Calculated properties

1. HCOOH(ads) → HCO(ads) + OH(ads) on Cl-covered Mo(110), initial Cl coverage 8.9 atoms nm⁻², supercell area of 1.12 nm²: rev-vdW-DF2 (remark: not checked against measurements; the layer rearranges into a higher form than its reference, and a lower one may exist) Δ_rE for separately adsorbed species -0.71 eV
2. the reaction Rh(MeCp)(chd)* + O* → Rh(cyclo[CH2CHCHCHCHCH])(MeCp)* + OH* on Rh(211), chd: 1,3-cyclohexadiene: r²SCAN+rVV10//rev-vdW-DF2 (remark: this method puts whole depositions too far uphill; a bond is so stretched that an adsorbate may be little more than its pieces; the slab's lower magnetic state isn't used) Δ_rE for separately adsorbed species -2.44 eV
3. W(110) (clean surface), reaction [S]* + Mo(NMe2)4 → NMe2* + [S]Mo(NMe2)3* (Mo(NMe2)4 = tetrakis(dimethylamido)molybdenum) at a full inhibitor layer of butanethiol (bound by BuSH → C4H9* + S* + ½ H2; 2.7 per nm²), less one molecule per cell,, surface cell area 1.48 nm²: rev-vdW-DF2//r²SCAN+rVV10 (remark: not checked against measurements) final-state energy with products adsorbed, relative to reactants at infinite separation -0.82 eV, ΔE, separated reactants → separated products 1.91 eV
4. Ru(0001) (clean surface), reaction [C5H7O2]* + Ru(dmbd)(CO)3 → [C5H7O2]Ru(dmbd)(CO)2* + CO (Ru(dmbd)(CO)3 = tricarbonyl(2,3-dimethylbutadiene)ruthenium) at a full inhibitor layer of acetylacetone (enol) (bound by Hacac → C5H7O2* + ½ H2; 2.5 per nm²), less one molecule per cell,, surface cell area 1.57 nm²: r²SCAN+rVV10 (remark: not checked against measurements; other bonds change too) ΔE, separated reactants → separated products 0.31 eV
5. amorphous SiO₂ with 4.1 OH/nm², reaction O-H* + HfCpCl3 → O-HfCl3* + CpH (HfCpCl3 = trichloro(cyclopentadienyl)hafnium), surface cell area 1.45 nm²: rev-vdW-DF2//r²SCAN+rVV10 (remark: not checked against measurements; includes a surface proton's move; one patch of a glass that a learned potential made; the reference surface relaxed to a lower form; the slab has a lower form) final-state energy with products adsorbed, relative to reactants at infinite separation -1.01 eV, ΔE, separated reactants → separated products -0.40 eV, reaction energy for desorption of the gaseous product 0.61 eV
6. TiN(111), with a full layer of O in the places of the next N, and H on one O in three, reaction O-H* + MoF6 → O-MoF5* + HF, 0.93 nm² cell: r²SCAN+rVV10 (remark: not checked against measurements) final-state energy with products adsorbed, relative to reactants at infinite separation -1.33 eV, ΔE, separated reactants → separated products -1.18 eV, reaction energy for desorption of the gaseous product 0.15 eV
7. surface reaction TiI₄* + SiH₃* ⟶ TiI₃* + SiH₃I* on the Si-terminated C54-TiSi₂(111) slab: rev-vdW-DF2 (remark: this method puts whole depositions too far uphill; a pose with a barely broken bond is lower) Δ_rE for separately adsorbed species 0.04 eV
8. SiBrN(CH₃)₂(a) → N(CH₃)₂(a) + SiBr(a) at the Si-terminated Mo₃Si(110) surface: r²SCAN+rVV10//rev-vdW-DF2 (remark: not checked against measurements) Δ_rE for separately adsorbed species 0.32 eV
9. Si(100)-(2×1), with one H on each dimer atom, etch step (*Ge)2(*SiH)SiH + H(g) → (*Ge)(*SiH)SiH2 + *Ge• (H• breaking the Si-Ge back bond, from the Si side; Ge in place of two of the site's Si neighbours), 1.18 nm² cell: rev-vdW-DF2//r²SCAN+rVV10 (remark: not checked against measurements) reaction energy referenced to the separated reactants -1.29 eV
10. surface reaction PF(ads) → F(ads) + P(ads) on Al/Ir-terminated IrAl(110): RPBE//rev-vdW-DF2 (remark: not checked against measurements; an adsorbate has partly split) Δ_rE for separately adsorbed species -0.03 eV
11. β-Si₃N₄(0001) (NH₂: 6.0 nm⁻², NH: 6.0 nm⁻²), etch step (*N)2(*NH)Si(SH) + HF(g) → (*N)2SiF(SH) + *NH2 (HF breaking the Si-N back bond (to *NH)), cell area 1.50 nm²: r²SCAN+rVV10 (remark: not checked against measurements; other bonds change too) reaction energy at the most favourable site found (product relative to separated reactants) 1.20 eV
12. CH₃CO(ads) → CH₃C(ads) + O(ads) on CoAl(110) with mixed Al/Co termination: r²SCAN+rVV10//rev-vdW-DF2 (remark: not checked against measurements; the slab's lower magnetic state isn't used) Δ_rE for separately adsorbed species -0.82 eV